[r2SCAN] F-43m GaP with [Si_Ga] = 1.5×10²¹ cm⁻³ (6.25% of Ga sites), periodic array of neutral dopants, at the undoped r2SCAN lattice, site symmetry -43m (remark: not checked against measurements): mean Si nearest-neighbour bond length = 2.283 Å, displacement Δr of Si relative to the host lattice site = 0.00 Å, mean undoped-host bond length at the substitution site = 2.361 Å